DFT results

formula; space group; theory; result
hexagonal OsRe4C; P-6m2, no. 187; the RPA on the bulk modulus (on r²SCAN's orbitals); RPA bulk modulus 388 GPa
orthorhombic Sc3B; Pmmm, no. 47; DFT-r2SCAN; average volume per atom 19.4 A^3/atom